DFT results

Calculations on WCdBa2O6 (space group I4/m) with a calculation of effective masses (r2SCAN on HSE06's structure, without spin-orbit coupling) yield a r2SCAN-calculated average m<sub>h</sub>* of 1.01 mₑ, an electron density-of-states effective mass of 3.36 mₑ, a m*<sub>e</sub> along the lightest axis of 1.82 mₑ, a largest principal value of the conduction-band effective mass tensor of 2.12 mₑ, a vertical energy gap from the conduction band edge to the next band up of 0.58 eV and a hole density-of-states effective mass of 9.42 mₑ.
Calculations on MgSn2WO6 (space group R3m) with a calculation of effective masses (r2SCAN on HSE06's structure, without spin-orbit coupling) yield a r2SCAN-calculated average m<sub>h</sub>* of 0.92 mₑ, an electron density-of-states effective mass of 3.23 mₑ, a m*<sub>e</sub> along the lightest axis of 1.62 mₑ, a largest principal value of the conduction-band effective mass tensor of 2.20 mₑ, a vertical energy gap from the conduction band edge to the next band up of 0.00 eV and a hole density-of-states effective mass of 3.02 mₑ.
With a calculation of effective masses (r2SCAN on HSE06's structure, without spin-orbit coupling), we obtain for Ga<sub>4</sub>AlN<sub>5</sub> (space group #44) a r2SCAN-calculated average m<sub>h</sub>* of 0.85 mₑ, an electron density-of-states effective mass of 0.21 mₑ, a m*<sub>e</sub> along the lightest axis of 0.21 mₑ, a largest principal value of the conduction-band effective mass tensor of 0.22 mₑ, a vertical energy gap from the conduction band edge to the next band up of 2.39 eV and a hole density-of-states effective mass of 2.31 mₑ.
Calculations on Na<sub>2</sub>CaSbH (space group #123) with a calculation of effective masses (r2SCAN on HSE06's structure, without spin-orbit coupling) yield a r2SCAN-calculated average m<sub>h</sub>* of 0.41 mₑ, an electron density-of-states effective mass of 0.80 mₑ, a m*<sub>e</sub> along the lightest axis of 0.44 mₑ, a largest principal value of the conduction-band effective mass tensor of 0.48 mₑ, a vertical energy gap from the conduction band edge to the next band up of 0.00 eV and a hole density-of-states effective mass of 1.07 mₑ.